DFT results

r²SCAN on r²SCAN+rVV10 geometries predicts that 2H-MoSe₂ (P63/mmc) substitutionally doped with nitrogen to 3.2×10²⁰ cm⁻³ (1% of the selenium sites) (neutral dopants periodically arranged in the layered bulk, cell fixed to the undoped r2SCAN+rVV10 one, spin-orbit interaction omitted) (remark: not checked against measurements; its carriers are neither clearly free nor bound; the valence band edge is ill-defined) has a calculated mean in-gap impurity-band position ⟨EIB⟩ − E_VBM (minority spin) of 0.15 eV, a calculated bottom of the in-gap minority-spin impurity band, measured from the valence band maximum of 0.12 eV, a calculated upper edge of the minority-spin impurity band in the gap, measured from the valence band maximum of 0.20 eV, a fractional occupancy of the in-gap impurity band in the minority-spin channel of 8 %, a weight of the minority-spin in-gap impurity states on the N site of 11 % and a degree of localisation of the minority-spin in-gap impurity band on the atoms neighbouring N of 14 %.